Computed values

At the r2SCAN+rVV10 level, SiH2I2 on the clean Ti-terminated TiN(111) surface (coverage 1.08 per nm², reacted: split into SiH (on Ti), H (on Ti) and 2 × I (on Ti), 1 Si-H and 2 I-Si bonds opened) (remark: the program warned about an electronic state; may include a change of the slab's magnetic state; the slab's magnetism is unchecked; the slab's magnetism is probably much exaggerated) shows a shortest I-Ti bond length between adsorbate and surface of 2.77 Å, a shortest Si-Ti bond length between adsorbate and surface of 2.53 Å and a shortest H-Ti bond length between adsorbate and surface of 1.95 Å.